Within PET-MAD-S 1.6 (machine-learned potential), Zr2HfS6 (space group P-3m1) (-2.4% equibiaxial strain in (10-10)) is found to have a volume of 18.8 Å³ per atom. SnHfCa2O6 (space group P4/mmm) was studied in HSE06@PBE, where its calculated VBM–CBM gap equals 4.61 eV. WNi2Al (space group Fm-3m) (on the lattice of TiNi2Al) was studied in r2SCAN, where its calculated VBM–CBM gap equals 0.00 eV. Within MACE-MPA-0 (machine-learned potential), Al7Ge2Si7 (space group P3m1) is found to have a Voigt–Reuss–Hill shear modulus of 12.42 GPa, a VRH Young's modulus of 34.75 GPa, a C11 of 59.80 GPa, a C12 of 45.63 GPa, a C13 of 53.46 GPa and a C33 of 132.9 GPa. In3P2As (space group P3m1) was studied in HSE06, where its calculated VBM–CBM gap equals 0.54 eV. Within PBE+D3(BJ), PtTe (space group R-3m) (+2% biaxial strain in the (0001) plane, other dimensions held) is found to have a density of electronic states g(E) within roughly 0.2 eV on either side of the Fermi level of 0.478 states/eV per atom, an average band velocity magnitude at E_F of 7.964 10⁵ m/s, a strain energy E_s of 11.21 meV per atom and a half-trace of the in-plane stress tensor (compression negative) of 4.166 GPa. HgSr2H6 (space group I4/mmm) was studied in PET-OMAD-S (machine-learned potential) (remark: without LO-TO splitting), where its highest Γ-point phonon frequency equals 1371 cm⁻¹. Within PBE, Fe3Mn (space group C2/m) is found to have a volume of 10.9 Å³ per atom. Within PET-OMat-S (machine-learned potential), Ga2PSb (space group R3m) is found to have a volume of 25.4 Å³ per atom. PtCs2C2 (space group P-3m1) was studied in PBEsol, where its lowest zone-center optical phonon frequency (negative if imaginary) equals 27.13 cm⁻¹. WTa3C4 (space group P-1) (C2/m-type order, 42% pairs of dissimilar atoms) was studied in r2SCAN, where its density of electronic states g(E) within roughly 0.4 eV on either side of the Fermi level equals 0.309 states/eV per atom and its energy measured from that of the C2/m ordering with an unlike-pair fraction of 46% equals 6.760 meV per atom. Ta2InBiSe8 (space group P2) was studied in optB88-vdW, where its volume equals 26.7 Å³ per atom. AlCoPtNi (space group Pmm2) was studied in PBEsol, where its calculated VBM–CBM gap equals 0.00 eV. Within LAK, ordered AcZn0.5Hg0.5 (space group Fm-3m) is found to have a density of electronic states g(E) within roughly 0.2 eV on either side of the Fermi level of 1.014 states/eV per atom. Within PET-OMat-S (machine-learned potential), CuPt-ordered In0.5Ga0.5Sb (space group R3m) is found to have a volume of 33.3 Å³ per atom. Within PBE0, InBNP (space group P3m1) (under 4 GPa pressure) is found to have a calculated VBM–CBM gap of 1.47 eV. Mg3Pd (space group Pm-3m) was studied in LAK, where its lowest zone-center optical phonon frequency (negative if imaginary) equals 116.1 cm⁻¹. Within PBEsol, La2ScTiO6 (space group Pm) (on the lattice of La2LuScO6) is found to have a net magnetization of 0.10 μB/atom. AlInO3 (space group Cc) was studied in GW (G0W0 from PBE), where its calculated VBM–CBM gap equals 4.08 eV. A 2D form of copper tungsten sulfide (isotropic in-plane strain of +1%) was studied in r2SCAN, where its mean distance to the closest neighbouring atom equals 2.258 angstrom, its thickness between the outermost atoms equals 2.555 angstrom, its shortest W–neighbor distance in the first coordination shell equals 2.233 angstrom and its longest center-to-vertex distance in the W coordination polyhedron equals 2.233 angstrom. ordered Ge0.875Sn0.125 (space group P3m1) was studied in PBEsol, where its volume equals 24.3 Å³ per atom. Within GW (G0W0 from PBE), rubidium fluoride (space group Fm-3m) (lattice fixed to that of CsF) is found to have a calculated lowest direct band-gap energy E_dir of 8.052 eV. When unstrained RbF (NaCl structure, Fm-3m) is measured, the band gap is 10.3 eV. Within GFN1-xTB (tight binding), GeSi5C6 (space group P3m1) ([11-20] axis strained uniaxially by +1.5%) is found to have an electron effective mass m* of 0.67 m_e. Within r2SCAN, ScNbC2 (space group P4/mmm) is found to have a density of electronic states g(E) within roughly 0.2 eV on either side of the Fermi level of 0.159 states/eV per atom and an average band velocity magnitude at E_F of 5.066 10⁵ m/s.